formula; space group; case; theory; result; observed
Pt2HfSi; Cmcm; -; PBEsol; "D_calc 15.79 g/cm^3; energy above the convex hull of competing phases 11 meV/atom; DOS at the Fermi level 0.37 per eV per atom"; -
AgCd2GaSe4; I-42m; -; r²SCAN+rVV10; "D_calc 5.64 g/cm^3; energy above the convex hull of competing phases 2 meV/atom; cohesive energy 3.07 eV per atom"; AgCd2GaSe4 (orthorhombic wurtzite superstructure): density = 5.763 g/cm³ (calculated from lattice parameters)
NaLaFeH6; F-43m; -; r2SCAN; "D_calc 4.16 g/cm^3; energy above the convex hull of competing phases -96 meV/atom; cohesive energy 3.13 eV per atom"; -
LuAu3; Pmmn; -; r2SCAN; "D_calc 16.62 g/cm^3; energy above the convex hull of competing phases -7 meV/atom; DOS at the Fermi level 0.33 per eV per atom"; -
C1b MnNiSb; -; -; r2SCAN; "D_calc 7.65 g/cm^3; energy above the convex hull of competing phases -120 meV/atom; cohesive energy 3.86 eV per atom; DOS at the Fermi level 0.29 per eV per atom"; density = 7530 kg/m³ (C1_b half-Heusler)
Sr16Nb7VO24N8; Amm2; -; r2SCAN; "D_calc 5.26 g/cm^3; energy above the convex hull of competing phases 7 meV/atom; cohesive energy 5.97 eV per atom"; -
lithium metaniobate; Pnma; -; r2SCAN; "D_calc 4.83 g/cm^3; energy above the convex hull of competing phases 84 meV/atom; cohesive energy 6.02 eV per atom"; LiNbO3 (ilmenite, R3c): density = 4.628 g/cm³ (single crystal)
Sr15Cu8Ir8SbO48; P1; -; r²SCAN+U; "D_calc 7.13 g/cm^3; energy above the convex hull of competing phases 40 meV/atom"; -
ThAu2Al2; I4/mmm; -; r2SCAN; "D_calc 11.09 g/cm^3; energy above the convex hull of competing phases 89 meV/atom; cohesive energy 4.68 eV per atom; DOS at the Fermi level 0.39 per eV per atom"; -
In15MoSe16S8; Cm; -; r²SCAN+rVV10; "D_calc 4.29 g/cm^3; energy above the convex hull of competing phases 154 meV/atom; cohesive energy 3.41 eV per atom"; -
Tc2FeSn3; Cmmm; -; r2SCAN; "D_calc 8.47 g/cm^3; cohesive energy 4.45 eV per atom; DOS at the Fermi level 0.58 per eV per atom"; -
ScNbNi6; Pmm2; -; MS2; "D_calc 8.33 g/cm^3; DOS at the Fermi level 0.51 per eV per atom"; -
Y16Bi15CoO48; P1; -; r2SCAN; "D_calc 6.98 g/cm^3; cohesive energy 5.53 eV per atom"; -
ordered Ge0.1Si2.9N4; Pm; -; r2SCAN; "D_calc 3.28 g/cm^3; energy above the convex hull of competing phases 1 meV/atom; cohesive energy 5.97 eV per atom"; -
Ti18Pt42F; C2/m; no spin; r2SCAN; "D_calc 16.30 g/cm^3; cohesive energy 6.23 eV per atom; DOS at the Fermi level 0.352 per eV per atom"; -
TaRu4Ga3; I4/mmm; -; r²SCAN+rVV10; "D_calc 11.89 g/cm^3; energy above the convex hull of competing phases -9 meV/atom; cohesive energy 6.05 eV per atom; DOS at the Fermi level 0.46 per eV per atom"; -
CsInF3; Fm-3m; -; r2SCAN; "D_calc 4.89 g/cm^3; energy above the convex hull of competing phases 43 meV/atom; cohesive energy 3.87 eV per atom"; -
AgCd2AlSe4; I-42m; -; r²SCAN+rVV10; "D_calc 5.33 g/cm^3; energy above the convex hull of competing phases -1 meV/atom; cohesive energy 3.26 eV per atom"; -
Ag2CuPSe4; I-4; -; r2SCAN; "D_calc 5.58 g/cm^3; energy above the convex hull of competing phases 12 meV/atom; cohesive energy 3.06 eV per atom"; -
Ca2AlTiSi2O9F; P1; -; r2SCAN; "D_calc 3.47 g/cm^3; energy above the convex hull of competing phases -2 meV/atom; cohesive energy 6.40 eV per atom"; -
CdInPSe; R3m; -; r²SCAN+rVV10; "D_calc 5.22 g/cm^3; energy above the convex hull of competing phases 18 meV/atom; cohesive energy 3.08 eV per atom"; -
B2 HfRh; -; -; r2SCAN; "D_calc 13.56 g/cm^3; energy above the convex hull of competing phases 71 meV/atom; cohesive energy 6.78 eV per atom; DOS at the Fermi level 0.86 per eV per atom"; -
Ta2Te; P4/nmm; -; rev-vdW-DF2; "D_calc 12.57 g/cm^3; energy above the convex hull of competing phases -7 meV/atom; DOS at the Fermi level 0.81 per eV per atom"; -
NaTbZnSe3; Cmcm; -; r²SCAN+rVV10; "D_calc 5.46 g/cm^3; energy above the convex hull of competing phases 72 meV/atom"; -
MgZn2Te3; Cc; -; r2SCAN; "D_calc 4.92 g/cm^3; energy above the convex hull of competing phases 13 meV/atom; cohesive energy 2.63 eV per atom"; -
Pb7SnTe8; Fm-3m; -; r²SCAN+rVV10; "D_calc 7.93 g/cm^3; energy above the convex hull of competing phases 2 meV/atom; cohesive energy 3.29 eV per atom"; -
TcAlGe; I4/mmm; -; r2SCAN; "D_calc 6.77 g/cm^3; energy above the convex hull of competing phases 321 meV/atom; cohesive energy 4.71 eV per atom; DOS at the Fermi level 0.45 per eV per atom"; -
TiCu3Al; Cmcm; -; r2SCAN; "D_calc 6.79 g/cm^3; energy above the convex hull of competing phases 19 meV/atom; cohesive energy 4.24 eV per atom; DOS at the Fermi level 0.43 per eV per atom"; -
SrAuAl4Ge2; R-3m; -; r2SCAN; "D_calc 5.27 g/cm^3; energy above the convex hull of competing phases -5 meV/atom; cohesive energy 3.91 eV per atom; DOS at the Fermi level 0.17 per eV per atom"; -
ThCu4Al8; I4/mmm; -; r2SCAN; "D_calc 5.83 g/cm^3; energy above the convex hull of competing phases 13 meV/atom; cohesive energy 4.17 eV per atom; DOS at the Fermi level 0.36 per eV per atom"; -
Pd4InSb; Pnma; -; r2SCAN; "D_calc 10.66 g/cm^3; energy above the convex hull of competing phases 31 meV/atom; cohesive energy 4.04 eV per atom; DOS at the Fermi level 0.25 per eV per atom"; -
La17LuSc6O36; P1; -; HSE06; "D_calc 5.77 g/cm^3; energy above the convex hull of competing phases 36 meV/atom"; -